DFT results

Crystal; Space group; Case; Method; Remark; Surface formation energy [J m-2]
cadmium hafnate; R-3, no. 148; (0001)-oriented surface; DFT-r2SCAN; -; 0.75
Sb2 Tc1; Pnnm, no. 58; (101)-oriented surface; DFT-r2SCAN; -; 0.66
Pd2AgAl; P4/mmm; (110) surface; DFT-r2SCAN; -; 1.40
Ni3Sn-type GdAl3; -; (10-12)-oriented surface; DFT-r2SCAN; -; 1.42
Ge5 Ir3 La2; Ibam, no. 72; (010)-oriented surface; DFT-r2SCAN; -; 1.07
mercury(II) hexafluorosilicate; R-3, no. 148; (2-1-16)-oriented surface; r2SCAN+rVV10; perhaps lowered by a distortion; 0.55
ScZr2Si2; P4/mbm; (310) surface; r2SCAN+rVV10; -; 2.05
Al1 Fe8; R-3, no. 148; (0001)-oriented surface; DFT-r2SCAN; -; 2.67
δ′-niobium nitride; P6_3/mmc, no. 194; (20-21)-oriented surface; DFT-r2SCAN; -; 2.47
Be2 Pb1 Zr2; Cmmm, no. 65; (010)-oriented surface; DFT-r2SCAN; -; 1.40
Cd4 S3 Se1; Pmn2_1, no. 31; (230)-oriented surface; r2SCAN+rVV10; -; 0.51
MgFe2O4; Fd-3m; (100) surface; DFT-r2SCAN; -; 1.06